Computed values

MoTe2 in P63/mmc, (0001) surface by band alignment (HSE06, as a correction to r2SCAN+rVV10) → margin for making hydrogen at pH 7 by HSE06 0.08 eV, margin for making oxygen at pH 7 by HSE06 -0.43 eV, limiting margin for splitting neutral water by HSE06 at the most stable face -0.43 eV
ScHI2 (0001) in P63/mmc by band alignment (HSE06, as a correction to r2SCAN+rVV10) → margin for making hydrogen at pH 7 by HSE06 1.06 eV, margin for making oxygen at pH 7 by HSE06 0.51 eV, limiting margin for splitting neutral water by HSE06 at the most stable face 0.51 eV
TiK2TeO6 (0001) in P-31c, against: water by band alignment (HSE06, as a correction to r2SCAN+rVV10) → margin for making hydrogen at pH 7 by HSE06 3.47 eV, margin for making oxygen at pH 7 by HSE06 -0.71 eV, limiting margin for splitting neutral water by HSE06 at the most stable face -0.71 eV
Ga2SiSe (110) in I-42d by band alignment (HSE06, as a correction to r2SCAN+rVV10) (remark: about 0.5 eV more on a face of like energy) → margin for making hydrogen at pH 7 by HSE06 0.46 eV
TmHI2 (0001) in P63/mmc by band alignment (HSE06, as a correction to r2SCAN+rVV10) → margin for making hydrogen at pH 7 by HSE06 1.53 eV, margin for making oxygen at pH 7 by HSE06 0.89 eV, limiting margin for splitting neutral water by HSE06 at the most stable face 0.89 eV
InAgLiF5 (011) in C2/c by band alignment (HSE06, as a correction to r2SCAN+rVV10) (remark: a learned potential puts a cut that couldn't be used 0.12 J/m² lower) → margin for making hydrogen at pH 7 by HSE06 -0.11 eV, margin for making oxygen at pH 7 by HSE06 2.91 eV, limiting margin for splitting neutral water by HSE06 at the most stable face -0.11 eV
CdCs2Te2 (010) in Ibam by band alignment (HSE06, as a correction to r2SCAN+rVV10) → margin for making hydrogen at pH 7 by HSE06 2.99 eV, margin for making oxygen at pH 7 by HSE06 -1.24 eV, limiting margin for splitting neutral water by HSE06 at the most stable face -1.24 eV
chalcopyrite InAgTe2 (110) by band alignment (HSE06, as a correction to r2SCAN+rVV10) → margin for making hydrogen at pH 7 by HSE06 -0.44 eV, margin for making oxygen at pH 7 by HSE06 0.19 eV, limiting margin for splitting neutral water by HSE06 at the most stable face -0.44 eV
olivine-type Cd2GeO4 (100) in Pnma, against: water by band alignment (HSE06, as a correction to r2SCAN) → margin for making hydrogen at pH 7 by HSE06 -0.04 eV, margin for making oxygen at pH 7 by HSE06 1.63 eV, limiting margin for splitting neutral water by HSE06 -0.04 eV
ZnCu2SiSeS3 (001) in Cm by band alignment (HSE06, as a correction to r2SCAN+rVV10) → margin for making hydrogen at pH 7 by HSE06 1.07 eV, margin for making oxygen at pH 7 by HSE06 0.02 eV, limiting margin for splitting neutral water by HSE06 at the most stable face 0.02 eV
InMgLiO3 (010) in Imm2 by band alignment (HSE06, as a correction to r2SCAN+rVV10) → margin for making hydrogen at pH 7 by HSE06 2.05 eV, margin for making oxygen at pH 7 by HSE06 0.98 eV, limiting margin for splitting neutral water by HSE06 at the most stable face 0.98 eV
Mg4CsP3 (001) in P4/mmm by band alignment (HSE06, as a correction to r2SCAN+rVV10) → margin for making hydrogen at pH 7 by HSE06 3.32 eV, margin for making oxygen at pH 7 by HSE06 -2.53 eV, limiting margin for splitting neutral water by HSE06 at the most stable face -2.53 eV
GaCdCuS3 (010) in Cm by band alignment (HSE06, as a correction to r2SCAN+rVV10) → margin for making hydrogen at pH 7 by HSE06 -0.14 eV, margin for making oxygen at pH 7 by HSE06 0.38 eV, limiting margin for splitting neutral water by HSE06 at the most stable face -0.14 eV
Mo2SeS3 in P3m1, (0001) surface by band alignment (HSE06, as a correction to r2SCAN+rVV10) (remark: edges about 0.4 eV higher on a face of like energy) → margin for making hydrogen at pH 7 by HSE06 -0.38 eV, margin for making oxygen at pH 7 by HSE06 0.29 eV, limiting margin for splitting neutral water by HSE06 at the most stable face -0.38 eV
monoclinic TaInO4 (010), against: water by band alignment (HSE06, as a correction to r2SCAN) → margin for making hydrogen at pH 7 by HSE06 1.37 eV, margin for making oxygen at pH 7 by HSE06 2.73 eV, limiting margin for splitting neutral water by HSE06 1.37 eV
zinc-blende InP (110) in F-43m by band alignment (HSE06, as a correction to r2SCAN+rVV10) → margin for making hydrogen at pH 7 by HSE06 0.06 eV, margin for making oxygen at pH 7 by HSE06 0.30 eV, limiting margin for splitting neutral water by HSE06 at the most stable face 0.06 eV